Computed values

compound	space group	case	method	remark	result
D022 Pt₃V	-	substitutional Au on the Pt site (site 1 of 2), substituted fraction x = 1/24	PBEsol	-	substitution energy 0.53 eV
CuBiSF2	Cmcm	(100) surface, 5.8 Å film	HSEsol	doubtful: it includes the strain energy of another functional's geometry	surface energy 0.44 J/m2
CoRhMnSi	F4̄3m	(1 1 0) face, 4.1 Å thick	HSE06	doubtful: it includes the strain energy of another functional's geometry	surface energy 1.78 J/m2
NiPdCo₂	I4̄m2	-	HSE06	doubtful: it includes the strain energy of another functional's geometry	energy of formation -0.14 eV/atom
AuCrTe2	R-3m	(11-20) surface, 3.9 Å film	r2SCAN	-	mean distance to the nearest neighbour 2.601 Å; distance between the film's outermost nuclei 2.452 Å; shortest distance between two atoms 2.588 Å
Mo₃S₅Te	Cm	nanosheet, 2-layer	optB86b-vdW	-	calculated band gap 0.91 eV
VNb₄Ge₃	I4/mcm	(1 0 1) face, 11.2 Å thick	HSE06	-	work function 4.10 eV
NbTeSeI₂	C2/m	nanosheet, 2-layer	HSE06+D3	-	calculated smallest direct gap 1.781 eV
Pd₂Rh₇Ni	C2	-	PBEsol	-	density of states within about 0.4 eV of the Fermi level 1.565 states/eV per atom; spin polarisation near the Fermi level -0.80 %; largest spin moment on one atom 0.233 μB; energy of mixing from Rh4Pd and Ni4Pd in the Immm structure 20.06 meV/atom
Cu₃TiHf	P4/nmm	(1 0 0) face, 6.3 Å thick	LDA	-	calculated band gap 0.00 eV
NiPdPtFe	I4̄m2	(1 0 0) face, 5.7 Å thick	PET-OMat-S (machine-learned potential)	-	surface energy 1.96 J/m2
Ga₄Ba	I4/mmm	(1 0 0) face, 13.6 Å thick	r2SCAN+SOC	-	work function 3.53 eV